First-principles data

Q: What does HSE06 give for O vacancy with 2 added H atoms near the amorphous Al2O3/amorphous InGaZn4O7 interface (a-InGaZn4O7 side of interface 1, d = 1.0 Å) (remark: one site in one model; a lower structure may be missing; not checked against measurements)?
A: The E_bind (>0 if bound) with respect to 2 separate H_i at 6.9 Å inside a-InGaZn4O7, EF at the a-InGaZn4O7 conduction-band minimum is -0.64 eV.